Calculated properties

Crystal & Space group & Functional & Heat of formation [eV/atom] \\
\hline
La6RuPd2 & P21/c & r2SCAN meta-GGA & -0.47 \\